Calculated properties

Calculations on orthorhombic BFO with r2SCAN+U yield a formation energy from the elements of -1.5 eV atom⁻¹.
With r²SCAN, we obtain for Bi2CaSe4 (No. 62) a formation energy from the elements of -0.9 eV atom⁻¹.
Calculations on chalcopyrite copper gallium disulfide with HSEsol yield a formation energy from the elements of -0.8 eV atom⁻¹.
With r²SCAN, we obtain for ScOsSi (Pnma) (no spin) a formation energy from the elements of -0.8 eV atom⁻¹.